DFT results

DD-r²SCANH with spin-orbit coupling predicts that RhSbSe (P213) has a computed band-gap energy of 1.0 eV.
DD-r²SCANH with spin-orbit coupling gives Li4ZrO4 (Cmcm) a computed band-gap energy of 7.8 eV.
r²SCAN predicts that Sr5Pt2Zn5 (Cmcm) has a computed band-gap energy of 0.0 eV.
HSE gives Cu2CdSiTe3Se (Cm) a computed band-gap energy of 1.2 eV.
r²SCAN+rVV10 predicts that Bi8Ge7TcTe20 (P1) has a computed band-gap energy of 0.4 eV.
DD-r²SCANH with spin-orbit coupling gives SrSnO2 (Pmmn) a computed band-gap energy of 2.4 eV.
r²SCAN+rVV10 gives La2SbI2 (R-3m) a computed band-gap energy of 0.0 eV.
HSE gives LuYO3 (P3m1) a computed band-gap energy of 5.8 eV.
DD-r²SCANH with spin-orbit coupling gives Rb2TiO3 (Cmce) a computed band-gap energy of 7.5 eV.
HSE gives AgAsTeO6 (P312) a computed band-gap energy of 2.1 eV.
r²SCAN gives Sc15SnGe32 (Cm) a computed band-gap energy of 0.0 eV.
an optimally tuned hybrid with spin-orbit coupling gives In27AsP26 (F-43m) a computed band-gap energy of 1.4 eV.